Simulation summary

Q: What does HSE06 give for iron at an interstitial site paired with a substitutional indium impurity in c-Si (charge 0, spin 3/2, about C2v symmetry, nucleus: Si with 4 Si at 2.35 to 2.36 Å, 5.95 Å from the atom with the most spin, mean of 2 alike) (remark: the isotropic part lacks core polarization)?
A: The smallest-magnitude principal value of the ²⁹Si hyperfine tensor is -3.12 MHz, the ²⁹Si hyperfine parameter A2 (principal values ordered by magnitude) is -3.16 MHz and the ²⁹Si principal hyperfine coupling constant of largest magnitude is -4.32 MHz.

Task: estimate the HSE06 result for a carbon vacancy paired with silicon-site boron in 4H-SiC (4H polytype, charge 0, spin 1/2, on the hexagonal site of C and the quasi-cubic site of Si, about Cs symmetry, nucleus: Si with 4 C at 1.88 Å, 3.04 Å from the atom with the most spin, mean of 2 alike) (remark: the isotropic part lacks core polarization).
Answer: smallest-magnitude principal value of the ²⁹Si hyperfine tensor -23.2 MHz, ²⁹Si hyperfine parameter A2 (principal values ordered by magnitude) -23.8 MHz and ²⁹Si principal hyperfine coupling constant of largest magnitude -30.0 MHz

Task: estimate the HSE06 result for As on N's site in beta-Si3N4 (space group P63/m) (charge -1, spin 1/2, on the N site with 3 Si at a mean 1.74 Å, about C1 symmetry, nucleus: Si with 4 N at 1.71 to 1.74 Å, 3.2 Å from the atom with the most spin) (remark: this charge is never the stable one; the isotropic part lacks core polarization).
Answer: smallest-magnitude principal value of the ²⁹Si hyperfine tensor -110 MHz, ²⁹Si hyperfine parameter A2 (principal values ordered by magnitude) -111 MHz and ²⁹Si principal hyperfine coupling constant of largest magnitude -131 MHz

Task: estimate the HSE06 result for fluorine at an interstitial site paired with oxygen-site carbon in low quartz (SiO₂) (charge 0, spin 1/2, about C1 symmetry, nucleus: Si with 3 O at 1.61 Å and 1 C at 1.82 Å, 1.82 Å from the atom with the most spin, mean of 2 alike) (remark: the isotropic part lacks core polarization).
Answer: smallest-magnitude principal value of the ²⁹Si hyperfine tensor 44.6 MHz, ²⁹Si hyperfine parameter A2 (principal values ordered by magnitude) 49.4 MHz and ²⁹Si principal hyperfine coupling constant of largest magnitude 52.2 MHz